Computed values

When Fe2CoGe in C2/m is calculated with r²SCAN+rVV10, the volume is 12 Å³/atom.